Calculated properties

LAK on r²SCAN geometries predicts that a Ga atom (neighbours O at 1.81, 1.82 and 1.88 Å; H at 1.66 Å; nearest metal Zn at 2.93 Å; 1.66 Å from the defect) at an O vacancy holding two H (charge +2; as one H on metal and a hydroxyl; the missing O was bonded to 2 Ga and 1 Zn; nearest metals Zn at 1.7 Å, Ga at 1.8 Å, Ga at 3.0 Å, Ga at 3.1 Å and Ga at 3.6 Å) in amorphous ternary oxide containing gallium and zinc in a mole ratio of 1 to 1 (remark: such values missed their lab check; a learned potential made the glass; includes a lasting rearrangement of the glass) has a ⁷¹Ga C_Q of -14.3 MHz and an asymmetry parameter of the nuclear quadrupole interaction of 0.43.
r2SCAN predicts that a Ga atom (bonded to 5 O at 1.87 to 2.05 Å) (the higher in coupling of 2 such) in amorphous form of Ga2O3 (sample 8, generated by quenching, no defect introduced) (remark: such values missed their lab check; a learned potential made the glass; the sign means little, as η is near 1) has a ⁷¹Ga C_Q of 12.2 MHz and an asymmetry parameter of the nuclear quadrupole interaction of 1.
r2SCAN predicts that a Ga atom (bonded to 5 O at 1.88 to 1.98 Å) in amorphous In-Ga oxide (In:Ga = 1:5) (defect-free, quenched sample 5) (remark: such values missed their lab check; a learned potential made the glass) has a ⁷¹Ga C_Q of 22.6 MHz and an asymmetry parameter of the nuclear quadrupole interaction of 0.47.
r2SCAN predicts that a Ga atom (bonded to 4 O at 1.83 to 1.87 Å) (the higher in coupling of 2 such) in amorphous In-Ga oxide (In:Ga = 1:2) (defect-free, quenched sample 6) (remark: such values missed their lab check; a learned potential made the glass) has a ⁷¹Ga C_Q of 15.3 MHz and an asymmetry parameter of the nuclear quadrupole interaction of 0.43.
LAK on r²SCAN geometries predicts that a Ga atom (with a share of the trapped electrons; neighbours O at 1.85, 1.87 and 1.96 Å; nearest metal Zn at 2.64 Å; 1.7 Å from the defect) at an O vacancy (charge 0; the missing O was bonded to 2 Ga and 1 Zn; nearest metals Zn at 1.6 Å, Ga at 1.7 Å, Ga at 1.7 Å, Ga at 3.2 Å and Ga at 3.7 Å) in amorphous ternary oxide containing gallium and zinc in a mole ratio of 5 to 1 (remark: such values missed their lab check; a learned potential made the glass) has a ⁷¹Ga C_Q of 16.7 MHz and an asymmetry parameter of the nuclear quadrupole interaction of 0.19.
LAK on r²SCAN geometries gives a Ga atom (bonded to 4 O; 2.64 Å from the defect) at interstitial H (charge +1; as a hydroxyl; nearest metals Ga at 2.4 Å, Ga at 2.4 Å, Ga at 2.6 Å, Ga at 2.9 Å and Ga at 2.9 Å) in amorphous Ga-Zn oxide (Ga:Zn = 2:1) (remark: such values missed their lab check; a learned potential made the glass; includes a lasting rearrangement of the glass) a ⁷¹Ga C_Q of 13.2 MHz.
HSE06 on r²SCAN geometries gives a Ga atom (bonded to 4 O at 1.81 to 1.89 Å) in amorphous ternary oxide containing indium and gallium in a mole ratio of 1 to 1 (sample 5, generated by quenching, no defect introduced) (remark: such values missed their lab check; a learned potential made the glass) a ⁷¹Ga C_Q of 22.0 MHz.
HSE06 on r²SCAN geometries gives a Ga atom (bonded to 4 O; 2.74 Å from the defect) at an O vacancy holding one H (charge +1; as H on metal; the missing O was bonded to 2 In and 1 Ga; nearest metals In at 1.9 Å, In at 2.1 Å, Ga at 2.7 Å, Ga at 3.1 Å and Ga at 3.4 Å) in a-In–Ga–Zn–O with cation ratio In:Ga:Zn = 3:2:1 (remark: such values missed their lab check; a learned potential made the glass) a ⁷¹Ga C_Q of 24.2 MHz.
LAK on r²SCAN geometries predicts that a Ga atom (bonded to 5 O; 3.58 Å from the defect) at an O vacancy holding one H (charge -1; as H on metal; the missing O was bonded to 1 In, 2 Ga and 1 Zn; nearest metals Zn at 2.1 Å, In at 2.2 Å, Ga at 2.2 Å, Ga at 2.8 Å and Zn at 3.1 Å) in a-In–Ga–Zn–O with cation ratio In:Ga:Zn = 1:4:1 (remark: such values missed their lab check; a learned potential made the glass; it may ionize in a larger cell; metals trap two of the electrons, and in HSE06 such forms are almost never as stable as charge +1) has a ⁷¹Ga C_Q of -11.1 MHz.
HSE06 on r²SCAN geometries gives a Ga atom (bonded to 4 O at 1.83 to 1.87 Å) in a-In–Ga–Zn–O with cation ratio In:Ga:Zn = 1:3:6 (sample 8, generated by quenching, no defect introduced) (remark: such values missed their lab check; a learned potential made the glass) a ⁷¹Ga C_Q of 14.5 MHz.